Simulation summary

- Mn4Si3S in No. 146: DFT (PBE) formation enthalpy -0.34 eV/atom
- Pd9Se in Cmmm: DFT (PBE) formation enthalpy -0.06 eV/atom
- CuCo3Mg2 in No. 194: DFT (PBE) formation enthalpy -0.01 eV/atom
- PbSrSe2 in No. 166: r2SCANh formation enthalpy -1.53 eV/atom
- CaSnF6 in Fm-3m: hybrid DFT (HSE06) formation enthalpy -3.21 eV/atom
- Bi5Ni5Th6Sb3 in No. 160: DFT (r2SCAN) formation enthalpy -0.56 eV/atom
- V4Mn3CaO12 in No. 204: DFT (r2SCAN) formation enthalpy -2.57 eV/atom
- AlSi4C4N in No. 160: HSEsol formation enthalpy -0.54 eV/atom
- KRbO in No. 166: r2SCAN+rVV10 formation enthalpy -1.14 eV/atom
- (H3O)CoF3 in R3c: DFT (r2SCAN) formation enthalpy -1.65 eV/atom
- CeRh2Ag in P4/mmm: DFT (PBE) formation enthalpy -0.51 eV/atom
- La3CO2I3 in No. 2: r2SCAN+rVV10 formation enthalpy -2.40 eV/atom
- Ce2AsO2 in No. 194: DFT (r2SCAN) formation enthalpy -2.94 eV/atom
- Pb4LiCs3 in No. 160: DFT (r2SCAN) formation enthalpy -0.29 eV/atom
- CoFeTaGe in No. 216: DFT (r2SCAN) formation enthalpy -0.18 eV/atom
- Tc2TaHf in No. 225: DFT (r2SCAN) formation enthalpy -0.56 eV/atom
- Tl2Rh3Sc in No. 164: DFT (r2SCAN) formation enthalpy -0.40 eV/atom
- Li5Mg2Cd3P5 in I-4m2: DFT (r2SCAN) formation enthalpy -0.70 eV/atom
- ZnNaAs in No. 129: hybrid DFT (HSE06) formation enthalpy -0.51 eV/atom
- Ti2EuLiO6 in No. 146: DFT (r2SCAN) formation enthalpy -3.15 eV/atom
- TaKTe2 in No. 166: DFT (r2SCAN) formation enthalpy -0.52 eV/atom
- Cd2LiTe2F13 in No. 5: r2SCAN+D4 formation enthalpy -2.40 eV/atom
- Al2Re4Ce in No. 65: DFT (PBE) formation enthalpy -0.15 eV/atom
- CdNi4Zr in No. 186: DFT (r2SCAN) formation enthalpy -0.32 eV/atom
- (PH2Cl)(PCl3)(POCl3)·H2O in No. 1: r2SCAN+D4 formation enthalpy -0.86 eV/atom
- Al3FeO6 in No. 146: hybrid DFT (HSE06) formation enthalpy -2.77 eV/atom
- V2Ni2BaO8 in No. 148: DFT (PBE) formation enthalpy -2.06 eV/atom
- CaB2C4 in No. 38: DFT (r2SCAN) formation enthalpy -0.16 eV/atom
- MgNaN in No. 198: DFT (r2SCAN) formation enthalpy -0.39 eV/atom
- NaPF6 in No. 36: DFT (r2SCAN) formation enthalpy -2.94 eV/atom
- VMgSrN3 in No. 15: DFT (r2SCAN) formation enthalpy -1.17 eV/atom
- Pd3CeSi2 in No. 74: DFT (r2SCAN) formation enthalpy -0.81 eV/atom